BaCsI₃ (space group Cmcm) by r2SCAN+U ΔSCF, scaled to measurement → lowest Eu²⁺ 4f–5d absorption energy 2.92 eV, photon energy of the Eu²⁺ 5d–4f luminescence 2.76 eV
ordered Na₀.₅Li₁.₅Se (space group P4̄m2) by r2SCAN+U ΔSCF, scaled to measurement → lowest Eu²⁺ 4f–5d absorption energy 2.42 eV, photon energy of the Eu²⁺ 5d–4f luminescence 2.14 eV
NaLi3I4 (space group Pm-3m) by r2SCAN+U ΔSCF, scaled to measurement → lowest Eu²⁺ 4f–5d absorption energy 2.85 eV, photon energy of the Eu²⁺ 5d–4f luminescence 2.76 eV